DFT results

ZnCdGeSiAs4 (I-4) by MACE-MPA-0 (machine-learned potential) -> shear modulus (Hill average) 19.93 GPa, Young's modulus (Hill average) 53.64 GPa, highest zone-centre vibration of the computed cell 338.5 cm⁻¹, energy of mixing from Zn2GeSiAs4 and Cd2GeSiAs4 in the I-42m structure 4.754 meV/atom, Poisson's ratio (Hill average) 0.345, longitudinal speed of sound in a polycrystal 4.144 km/s
ZnCdGa4O8 (C2/m) by MACE-MPA-0 (machine-learned potential) -> shear modulus (Hill average) 66.80 GPa, Young's modulus (Hill average) 177.1 GPa, highest zone-centre vibration of the computed cell 646.0 cm⁻¹, energy of mixing from ZnGa2O4 and CdGa2O4 in the Imma structure 9.774 meV/atom, Poisson's ratio (Hill average) 0.325, longitudinal speed of sound in a polycrystal 6.483 km/s
Ba$_2$CuZnO$_4$ (P4/mmm, #123) by SevenNet-l3i5 (machine-learned potential) -> shear modulus (Hill average) 27.90 GPa, Young's modulus (Hill average) 72.18 GPa, elastic constant C11 117.2 GPa, elastic constant C12 43.06 GPa, elastic constant C13 27.73 GPa, elastic constant C33 98.08 GPa
SiGe$_9$ (R3m, #160) by MACE-MPA-0 (machine-learned potential) -> shear modulus (Hill average) 43.20 GPa, Young's modulus (Hill average) 108.7 GPa, elastic constant C11 140.0 GPa, elastic constant C12 46.31 GPa, elastic constant C13 38.09 GPa, elastic constant C33 148.3 GPa
NaAgLiSb (P6$_3$mc, #186) by DFT (PBEsol) -> shear modulus (Hill average) 17.50 GPa, Young's modulus (Hill average) 45.62 GPa, highest zone-centre vibration of the computed cell 334.2 cm⁻¹, Poisson's ratio (Hill average) 0.304, longitudinal speed of sound in a polycrystal 3.504 km/s, transverse speed of sound in a polycrystal 1.860 km/s
CoPtAl$_5$ (Cm, #8) by EAM (force field) -> shear modulus (Hill average) 44.01 GPa, Young's modulus (Hill average) 116.1 GPa, Poisson's ratio (Hill average) 0.319, longitudinal speed of sound in a polycrystal 5.205 km/s, transverse speed of sound in a polycrystal 2.685 km/s, elastic Debye temperature 362.0 K
barium metaphosphate (P-31m, #162) by DFT (PBEsol) -> shear modulus (Hill average) 77.87 GPa, Young's modulus (Hill average) 198.2 GPa, elastic constant C11 339.1 GPa, elastic constant C12 100.6 GPa, elastic constant C13 58.79 GPa
PbSbO$_2$F (P2$_1$/m, #11) by DFT (PBEsol) -> shear modulus (Hill average) 16.21 GPa, Young's modulus (Hill average) 41.97 GPa, Poisson's ratio (Hill average) 0.294, longitudinal speed of sound in a polycrystal 2.824 km/s, transverse speed of sound in a polycrystal 1.524 km/s